Task: estimate the HSE06 result for a W(Zr) center in TiZrPb2O6 in R3m, No. 160 (remark: a further charge may be stable).
Answer: most positive stable charge state 2 e and lowest stable defect charge state 0.00 e

Q: What does HSE06 give for a C(O) center in ferroelectric TaLiO3 in R3c, No. 161 (remark: a further charge may be stable)?
A: The most positive stable charge state is 4 e and the lowest stable defect charge state is -2 e.

Q: What does r2SCAN with HSE06 band edges give for a H(N) center in Al7ScN8 in Cm, No. 8 (ordered alloy, 4b site with 3 Al and 1 Sc nearest neighbors at an average distance of 1.91 Å)?
A: The most positive stable charge state is 2 e and the lowest stable defect charge state is -2 e.

Q: What does DD-RSH-CAM give for a Ru(As) center in α-As2Te3 in C2/m, No. 12 (Wyckoff position 4i, 6-fold coordinated by Te, average bond length 2.87 Å) (remark: a further charge may be stable; this method missed its lab check)?
A: The most positive stable charge state is 0.00 e and the lowest stable defect charge state is -1 e.

Task: estimate the HSE06 result for a Cl(Se) center in cubic ZnSe (remark: this method missed its lab check).
Answer: most positive stable charge state 1 e and lowest stable defect charge state 0.00 e

Q: What does HSE06 give for a Na(Zr) center in ZrHfO4 in P-1, No. 2 (chemically ordered alloy)?
A: The most positive stable charge state is 1 e and the lowest stable defect charge state is -3 e.

Task: estimate the r2SCAN+rVV10 with HSE06 band edges result for Au on Cd's site in zinc-blende CdTe in F-43m (remark: a further charge may be stable; this method missed its lab check).
Answer: most positive stable charge state 0.00 e and lowest stable defect charge state -1 e

Q: What does r2SCAN with HSE06 band edges give for a B(Hf) center in HfO2 in Pca21, No. 29 (remark: the carriers may be the host's own; a charge may not be stable; this method missed its lab check)?
A: The most positive stable charge state is 3 e.

Task: estimate the HSE06 result for La on W's site in 2H-WS2 in P63/mmc (remark: not checked against measurements).
Answer: most positive stable charge state 0.00 e

Q: What does HSE06 give for Pd on Zr's site in monoclinic ZrO2 in P21/c (remark: a further charge may be stable)?
A: The most positive stable charge state is 0.00 e and the lowest stable defect charge state is -4 e.

Task: estimate the HSE06 result for a La(Al) center in Al7GaN8 in Cm, No. 8 (ordered compound, not a random alloy, Wyckoff site 2a, 4 × N at d_avg = 1.90 Å).
Answer: most positive stable charge state 1 e and lowest stable defect charge state 0.00 e

Q: What does HSE06 give for a C(Se) center in cristobalite-like GeSe2 in I-42d, No. 122 (remark: a further charge may be stable)?
A: The most positive stable charge state is 0.00 e and the lowest stable defect charge state is -2 e.